Simulation summary

Ir in No. 225, atomic nitrogen adsorbed on the (111) surface, unreconstructed, with the B step (close-packed, with a triangular microfacet), on the vicinal (332) surface with terraces 12.5 Å wide, one N per 8.1 Å of step, with N at the step, bonded to 2 Ir of the step's edge / RPBE on rescaled PBEsol geometries (remark: not checked against measurements) / E − E(most stable terrace site): -0.44 eV